{"formula": "clean RuAl(110)", "case": "surface Ru atom (bonded to 6 Al and 4 Ru, and to C and O of the adsorbate; 0.1 Å above the adsorbate-free surface's top heavy atom) beside intact adsorbed acetic acid, coverage 1.00 per nm²", "xc": "r²SCAN+rVV10", "distance from Ru to its nearest bonded Al neighbour [Å]": 2.54, "longest Ru–Al bond [Å]": 2.73, "minimum Ru–Ru bond length [Å]": 2.90, "longest Ru-Ru bond distance [Å]": 3.05, "ruthenium–carbon bond distance to the adsorbate [Å]": 2.09, "ruthenium–oxygen bond distance to the adsorbate [Å]": 2.21}